{"compound": "diamond cubic Si", "space_group": "No. 227", "system": "N interstitial neighboring N at a substitutional site (N_i–N_Si), charge 0, atom: N with 3 Si at 1.77 to 1.82 Å, part of the defect", "method": "r2SCAN ΔSCF", "remark": "such values missed their lab check; one k-point can split like atoms by about 0.3 eV", "N 1s core-level binding energy shift relative to substitutional N on the Si site in charge state -1 [eV]": 0.34, "initial-state contribution to the N 1s core-level shift relative to substitutional N on the Si site in charge state -1 [eV]": 0.10, "final-state component of the N 1s CLS (vs. N_Si with q = -1) [eV]": 0.24}